Simulation summary

Zr₅O₂ [C2/c] / DFT-r2SCAN / width of the hyperbolic energy window 0.00 eV / C* value in CIELAB colour space 2 / lightness L* 76.3 / color coordinate a* -1 / CIE b* 1 / lowest of the three principal plasma energies 1.72 eV